Calculations on neutral interstitial Sb (Sb_i) in zirconium palladium antimonide Zr3Pd4Sb4 (I-42m) (33-atom cell) with EV93 yield a calculated widest gap near the Fermi level of 0.616 eV and a calculated gap between filled and empty levels of 0.000 eV. With vdW-DF3-opt2, we obtain for Ag3NO3Se (R3c) a calculated widest gap near the Fermi level of 0.553 eV and a calculated gap between filled and empty levels of 0.553 eV. With PBE0, we obtain for a neutral Tl vacancy (V_Tl) in TlMgF3 fluoroperovskite (40-atom cell) (remark: doubtful: differences from other cells or methods may come from unequal k-meshes, smearings or other settings) a calculated widest gap near the Fermi level of 5.277 eV, a net spin moment of the cell of 1 μB and a largest spin moment on one atom of 0.113 μB. With DFT-HSE06, we obtain for HfBaAs2O8 (P-3) a calculated widest gap near the Fermi level of 6.024 eV and a calculated gap between filled and empty levels of 6.024 eV. Calculations on half-Heusler RhHfAs(110) (F-43m) (10.6 Å film) with DFT (LDA) yield a work function of 4.3 eV. With DFT-r2SCAN, we obtain for neutral antisite Al on the Ir sublattice (Al_Ir) in SrTaIr2Al intermetallic (I-4m2) (25-atom cell, from the pure elements) a formation energy of 1.8 eV. With DFT-HSE06, we obtain for TaNi (P4/nmm) an elastic constant C33 of 351.4 GPa, an elastic constant C44 of 113.7 GPa, a Poisson's ratio (Hill average) of 0.315, a longitudinal speed of sound in a polycrystal of 5.068 km/s, a transverse speed of sound in a polycrystal of 2.634 km/s and an elastic Debye temperature of 362.1 K. With DFT-HSE06, we obtain for the (10-10) surface of AuIn (P63/mmc) (3.7 Å film) (remark: doubtful) a density of states within about 0.2 eV of the Fermi level of 0.406 states/eV per atom. Calculations on a neutral Mo vacancy (V_Mo) in Zr2MoCu intermetallic (Fm-3m) (32-atom cell, from the pure elements) with DFT-r2SCAN yield a formation energy of 0.6 eV. Calculations on neutral antisite Ga on the Sb sublattice (Ga_Sb) (site 3 of 8) in gallium aluminum antimonide GaAl7Sb8 (Cm) (32-atom cell) with DFT-PBEsol (remark: doubtful: it relaxed to a cell whose proportions differ from the given one's by over 8%) yield a calculated widest gap near the Fermi level of 0.731 eV and a calculated gap between filled and empty levels of 0.000 eV. Calculations on a neutral Al vacancy (V_Al) (site 2 of 4) in Al4Ga4Se7S (P3m1) (48-atom cell) with HSE06+D3(BJ) (remark: doubtful) yield a calculated widest gap near the Fermi level of 0.687 eV, a net spin moment of the cell of 0.500 μB and a largest spin moment on one atom of 0.032 μB. Calculations on TaNbMo10 intermetallic (C2/m) with DFT-PBEsol yield a formation energy of -0.1 eV/atom. With DFT-HSE06, we obtain for neutral antisite Al on the As sublattice (Al_As) in AlGa4P4As (I-4m2) (50-atom cell) a calculated widest gap near the Fermi level of 0.853 eV, a calculated gap between filled and empty levels of 0.532 eV, a net spin moment of the cell of 2 μB and a largest spin moment on one atom of 0.282 μB. Calculations on a (110) slab of TaNb10 intermetallic (C2/m) (9.6 Å film) with r²SCAN+SOC (remark: doubtful: it includes the strain energy of another functional's geometry) yield a surface energy of 2.5 J/m2. With DFT-PBEsol, we obtain for Se substituting for P in In3GaPSb3 (R3m) (1 in 4) a density of states within about 0.4 eV of the Fermi level of 0.129 states/eV per atom. Calculations on Pd2NiTe4 (C2/m) with DFT-r2SCAN yield a calculated band gap of 0.0 eV. Calculations on a neutral C vacancy (Vac_C) in V2CGe (R3m) (28-atom cell, from the pure elements) with DFT-HSE06 (remark: doubtful: it includes the strain energy of another functional's geometry) yield a formation energy of 2.0 eV. With PBEsol+DMFT, we obtain for neutral antisite Rh on the Na sublattice (Rh_Na) in sodium rhodium selenide NaRhSe2 (R-3m) (28-atom cell) a largest lasting moment of a d shell in the paramagnet of 1.482 μB and a largest instantaneous moment of a d shell of 1.702 μB. With DFT-PBEsol, we obtain for VAg2PO6 (C2/m) (remark: doubtful) a mean electron effective mass of 3.27 m_e. With DFT-HSE06, we obtain for Sn2KSe2S2 (P1) a density of 3.671 g/cm³, a mean distance to the nearest neighbour of 2.562 Å, a lattice constant a of 6.485 Å, a lattice constant b of 7.449 Å, a lattice constant c of 9.878 Å and a mean distance from Se to its nearest neighbour of 2.512 Å. Calculations on GaInSeTe (P63mc) with PET-MAD-S 1.6+D3(BJ) (machine-learned potential) yield a shear modulus (Hill average) of 15.83 GPa, a Young's modulus (Hill average) of 39.71 GPa, an elastic constant C11 of 70.69 GPa, an elastic constant C12 of 20.49 GPa, an elastic constant C13 of 10.47 GPa and an elastic constant C33 of 35.24 GPa. With HISS, we obtain for a (100) slab of cadmium zinc sulfide Cd3Zn2S5 (C2) (17.9 Å film) an ionization energy of 7.1 eV. Calculations on a (100) slab of AgCu6 intermetallic (Immm) (3.9 Å film) with HISS (remark: doubtful: it includes the strain energy of another functional's geometry) yield a surface energy of 1.4 J/m2. Calculations on Pd incorporated on the Pt sublattice (Pd_Pt) in Pt2NiCu3 intermetallic (C2/m) (1 in 12) with SevenNet-l3i5 (machine-learned potential) yield a substitution energy of 0.1 eV.